DFT results

CsRbY2Se4 [P-6m2] by PBEsol => mean electron mass 0.50 electron masses
MgAuIn [F-43m] by r2SCAN (remark: doubtful) => density of states within about 0.4 eV of the Fermi level 0.419 states/eV per atom
rhombohedral VSnO2 [R-3m], Pb_Sn defect, 25% Pb-doped by r2SCAN (remark: doubtful) => density of states within about 0.4 eV of the Fermi level 0.445 states/eV per atom
Mg2Pt2ZnIn [P-4m2] by PBEsol+SOC (remark: doubtful: it includes the strain energy of another functional's geometry) => energy of mixing from MgPtIn and MgPtZn in the F-43m structure 22.11 meV/atom
GdH2O2Cl [P21/m], Zr substituting for Gd, 1 in 4 by PBEsol (remark: doubtful) => net spin moment of the cell 21.08 μB, largest spin moment on one atom 6.763 μB
tetragonal Ni2InO4 [I4_1/amd] by HSE06 => spin polarisation near the Fermi level 100 %, largest spin moment on one atom 1.453 μB
rhombohedral Mg2ScNbO6 [R3], Hf_Nb defect, substitution level 1/4 by HSE06 (remark: doubtful: it includes the strain energy of another functional's geometry) => substitution energy 1.45 eV
triclinic Pd3Nb6S16Br2 [P1], two solute atoms far from each other by HSE06+D3(BJ) => density of states within about 0.4 eV of the Fermi level 0.171 states/eV per atom
rock-salt ScP [Fm-3m], V_P (q = 0) defect, calculated in a cell of 32 atoms by optB88-vdW => density of states within about 0.4 eV of the Fermi level 0.246 states/eV per atom
tetragonal TaIr2Cu [I4/mmm] by r2SCAN+D3(BJ)-ATM => density of states within about 0.4 eV of the Fermi level 0.516 states/eV per atom
monoclinic Sn4Ge2S3Te3 [Pm], Sb_Te defect (next to 6 Sn), substitution level 1/6 by MACE-MPA-0 (machine-learned potential) => substitution energy 0.74 eV
monoclinic Al6AsSb5 [C2] by LDA => mean electron mass 0.17 electron masses
tetragonal Ta3Sn [P4/mmm], V_Sn (q = 0) defect, calculated in a cell of 32 atoms by PBEsol => density of states within about 0.4 eV of the Fermi level 0.717 states/eV per atom
(010) orthorhombic NaLiTe surface [Pnma], 9.1 Å thick film by PET-MAD-S 1.6 (machine-learned potential) => surface energy 0.44 J/m²
(101) tetragonal Ca4PdAg surface [P4/mcc], 9.5 Å thick film by LDA (remark: doubtful: it includes the strain energy of another functional's geometry) => surface energy 0.64 J/m²
triclinic MnVSn2Se8 [P-1] by rev-vdW-DF2 (remark: not the ground state) => net moment 0.31 μB per atom
(0001) rhombohedral Rh3Al4 surface [R-3m], 13.4 Å thick film by r2SCAN => mean distance to the nearest neighbour 2.500 Å, distance between the film's outermost nuclei 11.68 Å, shortest distance between two atoms 2.490 Å
orthorhombic Cs4F3Br [Pmmm] by HSE06 => computed band gap 5.73 eV
cubic MgRh2Si [Fm-3m], V_Rh (q = 0) defect, 32-atom host supercell, chemical potentials taken from the elemental phases by SCAN (remark: doubtful: it includes the strain energy of another functional's geometry) => defect formation energy 1.67 eV
orthorhombic SnSi7Ge8 [Amm2], Sn_Si (q = 0) defect (site 3 of 4), 48-atom host supercell, chemical potentials taken from the elemental phases by r2SCAN => defect formation energy 0.14 eV
monoclinic SnCl2 [C2/m], V_Cl (q = 0) defect (site 1 of 3), calculated in a cell of 27 atoms by BEEF-vdW => net spin moment of the cell 0.998 μB, largest spin moment on one atom 0.205 μB
monoclinic CuSe2Cl [P2_1/c], free-standing 2D crystal, layer number N = 1 by r2SCAN+D3(BJ)-ATM => cleavage energy 0.27 J/m²
orthorhombic Nb5Co [Cmmm] by r2SCAN => lattice constant a 4.571 Å, lattice constant b 13.43 Å, lattice constant c 3.248 Å, density 8.722 g/cm³, mean distance to the nearest neighbour 2.711 Å, shortest distance between two atoms 2.690 Å
MgPt3Ga3 [R-3] by HISS => computed band gap 0.00 eV
monoclinic Mg3Cu8In [Cm], V_Cu (q = 0) defect (site 6 of 6), calculated in a cell of 36 atoms by BEEF-vdW => density of states within about 0.4 eV of the Fermi level 0.380 states/eV per atom
orthorhombic MgZrSc5Sn [Amm2] by AM05 (remark: doubtful: it includes the strain energy of another functional's geometry) => energy of formation -0.21 eV per atom
(010) orthorhombic InGaAl3Sb5 surface [Imm2], 4.4 Å thick film by LDA => ionization potential 5.10 eV
CoAu5In4 [Cm] by PET-OMat-S (machine-learned potential) => energy of formation -0.11 eV per atom
Ti2MnTe6, free-standing 2D crystal by HSE06 => density of states within about 0.4 eV of the Fermi level 0.297 states/eV per atom, spin polarisation near the Fermi level 48.97 %, largest spin moment on one atom 3.769 μB
(100) monoclinic BaAg2SiSe2Te2 surface [C2], 14.7 Å thick film by PBEsol (remark: doubtful: the cells may differ in a second way, such as a distortion that only some of them made, so their differences needn't come from the stated change) => electron affinity 4.07 eV
tetragonal LaGe2TaO8 [I-4], Al_Ge defect (site 1 of 2), substitution level 1/4 by r2SCAN => substitution energy -1.39 eV
orthorhombic Ca8Pd3Au3Zn2 [Fmm2] by OFR2 => computed band gap 0.00 eV